compound, symmetry, system, functional, remark, result
LaRh4In6(100) slab, I-42m, film thickness 10.3 Å, HSE06 hybrid DFT, -, vacuum work function 4.06 eV
H4NI, P4/nmm, -, rVV10, -, average electron effective mass 0.28 m₀
HfTi3C2Si2, Pm, "neutral missing C atom (next to 1 Hf and 5 Ti), 32-atom supercell, elemental reference states", r2SCAN+SOC, doubtful: it includes the strain energy of another functional's geometry, defect formation enthalpy ΔHf 2.72 eV
baddeleyite-type TaNO, -, "Sb on the N site, site fraction 1/16", HSE06 hybrid DFT, -, length of lattice vector a 5.042 Å; length of lattice vector b 5.087 Å; c-axis length 5.259 Å; volume change per atom 4.391 %
IrCo4Pt(10-10) slab, P-3m1, film thickness 4.5 Å, PBEsol+DMFT, -, maximum long-time d-shell magnetic moment in the paramagnetic phase 1.522 Bohr magnetons; maximum short-time (τ = 0) d-shell moment 1.871 Bohr magnetons; quasiparticle mass renormalisation 3.011
KOsOCl4, C2/m, "freestanding sheet, N = 2 layers", rVV10, doubtful, spin polarisation in the vicinity of the Fermi level -41.03 %; highest spin magnetic moment among all atomic sites 0.208 Bohr magnetons
HfZrTi2As2, Cmcm, -, DFT (PBEsol), -, Debye characteristic temperature from elastic data 390.2 K
PdNi5, P-3m1, "Pt substituting for Ni (site 3 of 3), 20% Pt", WC, -, N(E) within ~0.4 eV of EF 1.474 states/eV per atom; spin polarisation in the vicinity of the Fermi level -59.25 %; total spin moment ms of the cell 3.226 Bohr magnetons; highest spin magnetic moment among all atomic sites 0.782 Bohr magnetons
Ca2AuO2Br(11-20) slab, R-3m, film thickness 3.8 Å, HSE06 hybrid DFT, -, theoretical minimum direct band gap 3.627 eV
Ti3WAl2, P4/mmm, "Cr on the W site, site fraction 1/4", PET-OMat-S (machine-learned potential), -, substitution energy 0.26 eV
Li2S, Pnma, -, HSE06 hybrid DFT, -, theoretical minimum direct band gap 5.175 eV
LaAgSeTe, R-3m, -, HSE06 hybrid DFT, -, theoretical energy gap 2.21 eV
Mn2AlSi(100) slab, I4/mmm, film thickness 7.5 Å, DFT (PBEsol), -, E_surf 2.01 J/m2
Te3Se4, C2/m, "neutral missing Se atom (3-fold site), 35-site supercell, μ_Te at the Te-rich limit", HSE06+D3(BJ), doubtful: it includes the strain energy of another functional's geometry, defect formation enthalpy ΔHf 1.00 eV
Ti4Ru2Ir, P-1, -, PET-OMat-S (machine-learned potential), -, ΔEf -0.71 eV atom⁻¹
Sc2CSe, R3m, -, HSE06 hybrid DFT, -, theoretical energy gap 1.51 eV
TaMo4CN4, P3m1, -, vdW-DF3-opt2, -, N(E) within ~0.4 eV of EF 0.411 states/eV per atom
KCaBrI2(010) slab, P2_1/m, film thickness 4.6 Å, HSE03, -, CBM depth below vacuum 2.22 eV
LiTiFePt, F-43m, -, DFT-LDA, doubtful: it includes the strain energy of another functional's geometry, ΔEf -0.42 eV atom⁻¹
EuAuAs(11-20) slab, P6_3/mmc, film thickness 6.6 Å, r2SCAN meta-GGA, -, E_surf 0.90 J/m2
Pt3AuSb8, R-3, -, PET-OMat-S (machine-learned potential), -, lowest optical phonon frequency at Γ (imaginary shown as negative) 62.25 cm-1
RaThN2, P6_3/mmc, "neutral missing N atom, 32-atom supercell, elemental reference states", DFT (PBEsol), -, defect formation enthalpy ΔHf 2.30 eV
Y3Co3In, Cmcm, "neutral antisite Co on the In sublattice, 42-atom supercell, elemental reference states", DFT (PBEsol), -, defect formation enthalpy ΔHf 1.17 eV
VW2GeSi5, I4mm, "neutral antisite Si on the Ge sublattice, 36-atom supercell, elemental reference states", MACE-MPA-0 (machine-learned potential), -, defect formation enthalpy ΔHf -0.61 eV